Calculated properties

Compound & Symmetry & Case & Functional & Remark & Result \\
\hline
reaction Ni(iPr-dad)2* → Ni(CH3CH(CH3)NCHCHNC(CH3)CH3)(iPr-dad)* + H* on Al/Ni-terminated NiAl(110) precovered with 4.9 C2H5 per nm² & - & 1.64 nm² cell, iPr-dad: 1,4-diisopropyl-1,4-diazabutadiene & RPBE//rev-vdW-DF2 & the barrier may be too high, as the path starts above the reactants' lowest state; the reactant is unbound in this method, so this means little & forward barrier Ea,fwd, referenced to the adsorbed reactant 2.67 eV \\
monoclinic ZrO₂ & - & Si_Zr–C_O complex, charge +3, spin 1/2, on the O site with 3 Zr at a mean 2.09 Å, about C1 symmetry, nucleus: Zr with 7 O at 2.03 to 2.35 Å, 3.37 Å from the atom with the most spin & DD-PBE0 on HSE06 geometries & the isotropic part is numerically unsure by about 3 MHz; the isotropic part lacks core polarization & ⁹¹Zr Fermi contact term A_iso -6.29 MHz \\
gas-phase ligand-exchange reaction TiH₃Br + AlH₃ → TiH₄ + AlH₂Br & - & - & PW6B95-D3(BJ)//ωB97X-D3(BJ) & not checked against measurements & molar reaction enthalpy ΔrH at T = 298 K 51.9 kJ/mol \\
SnSSe on SnS₂ with the Se plane at the interface (Se-Sn-S upward), midway between AbC AcB and AbC BaC stacking & - & stacking notation starts at the bottom, capitals mark anions, common in-plane lattice imposed on the layers & optB86b-vdW & not checked against measurements; sensitive to the choice of valence shells & relative energy ΔE (reference: AbC AcB stacking) 20.83 meV per unit cell; distance from the top atomic plane of the lower layer to the bottom atomic plane of the upper layer 3.132 angstrom \\
Y–O scission reaction between H₃PO₄ and a water-solvated yttrium silicate cluster (Y(OH)₂(H₂O)-OSi(OH)₃) & - & 3 additional explicit waters, etchant concentration 1 mol/L, via initial coordination of the entering group to the metal & ωB97M-V/SMD//B3LYP-D4 & this method missed its lab check; includes the metal's uptake of water; the metal may hold too few waters; forms with a further bridge, which can be much lower, were left out & E_elec(PC) rel. to isolated reactants -207.9 kJ/mol \\
the reaction SiI2N(C(CH3)(NCH3))(CH3)* → Me-amd* + SiI2* on Ni/Si-terminated NiSi(010) (axes b < a < c) & - & Me-amd: N,N'-dimethylacetamidinate & RPBE//rev-vdW-DF2 & not checked against measurements & surface reaction energy ΔE, each adsorbate in its own cell -1.18 eV \\
cubic GaP & - & Ga_P, charge +1, spin 3/2, about Td symmetry, nucleus: Ga with 3 P at 2.34 Å and 1 Ga at 2.54 Å, 2.54 Å from the atom with the most spin, mean of 4 alike & PBEsol on HSE06 geometries & the ground state is unsure; the isotropic part lacks core polarization & isotropic hyperfine parameter a(⁶⁹Ga) 69.7 MHz; axial hyperfine coupling constant b of ⁶⁹Ga (with A∥ = a + 2b) 19.6 MHz \\
wurtzite GaN & P63mc & In on Ga's site next to a vacancy of Ga, net spin 2 μB at charge +1 and 3 μB at charge 0 & HSE & the same atoms are lower as another defect; may be a broken-symmetry spin state; the spin is unsure & offset ΔQ of the potential energy curve minima for charge states +1 and 0 1.92 amu^½ Å; maximum atomic displacement between charge states +1 and 0 0.21 angstrom \\
C on O's site near the interface of amorphous Al2O3 on amorphous InGa3Zn2O8 & - & 1.0 Å into the amorphous InGa3Zn2O8 from interface 1 & HISS & one site in one model; one charge is only metastable; the glass itself may hold the carrier; includes a wider rearrangement of the stack; the same calculation in HSE06 missed its lab check & (0/-1) charge transition level above the VBM of amorphous InGa₃Zn₂O₈ 4.16 eV; (0/-2) charge transition level above the VBM of amorphous InGa₃Zn₂O₈ 3.94 eV \\
H-ended Ge(111), one H bonded to each top-layer Ge atom & - & reaction Ge-H* + Si2Cl6 → Ge-Si(SiCl3)Cl2* + HCl (ligand exchange on a hydrogen-ended surface; SiCl3 = trichlorosilyl), cell cross-section 1.25 nm² parallel to the surface & transition-state theory on HSE06-D3(BJ)//r2SCAN+rVV10 with a ωB97M-V cluster correction & not checked against measurements & log10(rate/s⁻¹) per free site from the gas at 1 Torr, 100 °C -24.6; log10(rate/s⁻¹) per free site from the gas at 1 Torr, 200 °C -19.2; log10(rate/s⁻¹) per free site from the gas at 1 Torr, 300 °C -15.7; log10(rate/s⁻¹) per free site from the gas at 1 Torr, 400 °C -13.2; log10 of the rate coefficient in s⁻¹ for crossing the barrier out of the adsorbed state at 100 °C -18.5; log10 of the rate coefficient in s⁻¹ for crossing the barrier out of the adsorbed state at 200 °C -11.9 \\
the reaction HI* → H* + I* on Mo(110) precovered with 8.9 Cl per nm² & - & 1.12 nm² cell & harmonic transition-state theory on RPBE//rev-vdW-DF2 & the layer rearranges into a higher form than its reference, and a lower one may exist; the barrier may be too low, as DFT didn't follow the whole path & lg(k_rev/s⁻¹) at 300 °C, site-normalised, unit coverages 7.4; log10 γ (reaction probability per gas-phase collision with the surface, no blocking by the layer, 300 °C) -12.2 \\
Si3Ge (P-4m2) with Tl on 2.08% of the Si sites (7.5×10²⁰ cm⁻³) & - & ordered alloy, periodic array of neutral dopants, site beside 2 Si and 2 Ge, at the undoped r2SCAN lattice, site symmetry mm2, no spin-orbit coupling & HSE06 on r2SCAN geometries & not checked against measurements; another form is close in energy, and other methods may prefer it & p/NA 1 \\
amorphous InGaZnO_x (In/Ga/Zn molar ratio 1/1/4) & - & O atom (neighbours Zn at 1.88 Å (which has 3 O), Zn at 1.99 Å (4 O), In at 2.22 Å (5 O), In at 2.39 Å (6 O); 2.98 Å from the defect) at an O vacancy (charge +2; the missing O was bonded to 1 Ga and 2 Zn; nearest metals Zn at 2.1 Å, Zn at 2.3 Å, Ga at 2.9 Å, Zn at 3.1 Å and Zn at 3.2 Å) & LAK with a full core hole on r2SCAN geometries & such values missed their lab check; a learned potential made the glass & O K-edge absorption onset shift relative to the same atom without the defect 0.00 eV; O K-edge absorption centroid shift relative to the same atom without the defect 0.06 eV \\
diamond cubic Si & Fd-3m & Au on Si's site next to C on Si's site, in its lowest form at each charge & HSE & the spin is unsure & minimum eigenvalue of the elastic dipole tensor P(q = -1), electron chemical potential at the VBM (positive for a defect that expands the host) -17.2 eV; intermediate principal double-force moment of the defect (elastic dipole, positive = expansive), charge -1, Fermi level at the top of the valence band -17.2 eV; largest eigenvalue of the defect force-dipole tensor at charge -1, with the Fermi level at the valence band edge (positive when the defect expands the lattice) -5.5 eV \\
SiO₂(101) surface (α-cristobalite) bearing 4.9 OH/nm² as single silanols & - & reaction O-La(C5H5)2* + O3 → O-La(C5H5)(C5H5O3)* (oxidant's insertion; following O-H* + LaCp3 → O-La(C5H5)2* + CpH; the grafted La is bonded to two O and two OH of the surface), cell cross-section 1.63 nm² parallel to the surface & rev-vdW-DF2//r2SCAN+rVV10 & not checked against measurements; its electronic state is in doubt & adsorption energy before reaction (negative if bound) -0.49 eV \\
clean AlN(101̄0) surface & - & ordered monolayer of the carboxylic acid C7H6O2 (R-COOH → RCOO* + H*, R = phenyl, H* on a surface anion), Γ = 3.24 molecules nm⁻², 1/cell & BEEF-vdW on rev-vdW-DF2 geometries & not checked against measurements & reaction energy per molecule relative to the uncoated surface and gas-phase molecules (negative = favorable) -4.58 eV \\
hexagonal La2O3 & P-3m1 & interstitial Al & HSE & this charge state isn't settled & r_min(Al–O), charge state q = 0 1.81 angstrom; r_min(Al–O), charge state q = -1 1.80 angstrom \\
amorphous InGaZnO_x (In/Ga/Zn molar ratio 3/2/1) & - & O atom (bonded to 3 In; 1.57 Å from the defect) at interstitial H (charge -1; as a hydroxyl; nearest metals Ga at 2.3 Å, In at 2.5 Å, Ga at 2.5 Å, In at 2.6 Å and In at 2.9 Å) & LAK on r2SCAN geometries & such values missed their lab check; a learned potential made the glass; metals trap two of the electrons, and in HSE06 such forms are almost never as stable as charge +1; includes a lasting rearrangement of the glass & nuclear quadrupole coupling constant C_Q of ¹⁷O 3.49 MHz \\
the aqueous cleavage of the Ge-Sn bond of GeH2(OH)-SnH3 (a cluster model of GeSn) by F⁻ & - & 3 further explicit waters, etchant at 1 mol/L, direct path with no adduct & ωB97M-V/SMD//B3LYP-D4 & this method missed its lab check & Gibbs energy of the first transition state relative to the separated reactants (Ge-F forms, Ge-O forms and Ge-Sn breaks, 25 °C) 108.6 kJ/mol; G_rel of the 2nd TS (H transfer, 25 °C, reference: reactants at infinite separation) 122.7 kJ/mol \\
GaN(0001) with adsorbed H & - & neutral Sb atom on N's site, 0.75 ML H coverage, 1.05 nm² surface cell & rev-vdW-DF2//r2SCAN+rVV10 & r2SCAN+rVV10 missed its lab check; includes a rearrangement of the surface & layer-6-to-layer-4 segregation energy, negative values favour segregation -0.55 eV \\
α-Al₂O₃ & R3̄c & La_Al–C_Al complex, charge +2, spin 1/2, about C1 symmetry, nucleus: Al with 5 O at 1.79 to 1.97 Å, 2.69 Å from the atom with the most spin & r2SCAN on HSE06 geometries & - & ²⁷Al CQ 6.62 MHz; spin density integrated over the atom's Voronoi cell -0.004 electrons \\
C & Fd-3m & B on C's site next to Ge on C's site, charge 0, spin 1/2, about C3v symmetry, nucleus: C with 1 B at 1.54 Å and 3 C at 1.54 Å, 1.54 Å from the atom with the most spin, mean of 3 alike & HSE & - & A_iso(¹³C) 0.57 MHz; ¹³C anisotropic hyperfine parameter b (A∥ = a + 2b) 5.08 MHz; spin density integrated over the atom's Voronoi cell 0.035 electrons; s contribution to the site's PAW-sphere spin magnetisation 0.001 electrons; p-orbital spin population in the atom's PAW sphere 0.019 electrons \\
β-Si₃N₄ & - & Hf_Si–B_Si complex, charge -1, atom: N with 1 B at 1.52 Å, 1 Si at 1.67 Å and 1 Hf at 1.97 Å, 1.5 Å from the defect & PBEsol ΔSCF on r2SCAN geometries & such values missed their lab check & nitrogen 1s core-electron binding energy minus its value at the same site in the defect-free lattice -1.65 eV; N 1s core-level binding energy shift relative to the average over N sites in the perfect crystal -1.94 eV \\
bare TiN(100) & - & surface Ti atom (bonded to 5 N, and to F of the adsorbate; 0.1 Å below the adsorbate-free surface's top heavy atom; one of 4 alike) beside intact adsorbed TaF5, coverage 0.86 per nm² & RPBE ΔSCF on r2SCAN+rVV10 geometries & its lab check passed, but had no case like this; its calibration, in a metal, may not carry over & Ti 2p3/2 binding energy (referenced to the Fermi level, calibrated to one measured line) 454.85 eV \\